Al3GaSe6 (Cm) (-1.5% biaxial strain in the (001) plane) was studied in DFT-PBEsol, where its CBM effective mass equals 0.37 m₀.
Within DFT-PBEsol, As1 H4 K1 (C2) is found to have a CBM effective mass of 0.52 m₀.
Within HSE06+D3, C5H5N3Te (P-1) (remark: doubtful) is found to have a CBM effective mass of 1.39 m₀.
alpha-quartz GeO2 (uniaxially strained by -3% along [0001]) was studied in AM05, where its CBM effective mass equals 0.43 m₀.